BNi$_{2}$Rh$_{4}$Ti$_{2}$ [I4/mmm] was studied in SCAN+rVV10 (remark: doubtful: it includes the strain energy of another functional's geometry), where its formation energy from the elements equals -0.70 eV per atom. Within PET-OMAD-S (machine-learned potential), La$_{4}$P$_{2}$SbTe [P2/m] is found to have a Hill shear modulus of 23.34 GPa, a Hill-averaged Young's modulus of 62.12 GPa, a Poisson's ratio from the Hill-averaged bulk and shear moduli of 0.331, an isotropic aggregate V$_{P}$ of 3.925 km/s, a transverse elastic wave velocity in the polycrystal of 1.973 km/s and a Debye temperature from elastic wave velocities of 212.0 K. Within PET-OMat-S (machine-learned potential), Ga$_{2}$NiP$_{3}$ [Cm] (remark: without LO-TO splitting) is found to have a top zone-centre optical mode of 373 cm-1. Within optPBE-vdW, Au$_{2}$BInS$_{4}$ [I-4] is found to have a mean density of states in a window of roughly ±0.2 eV centred on E$_{F}$ of 0.094 states/eV per atom.